Crystal; Symmetry; Functional; Lowest Γ-point phonon frequency excluding acoustic modes (imaginary reported as negative) [cm^-1]
Cs2AlBr5; P4/mmm; PBEsol+D3(BJ); 46.87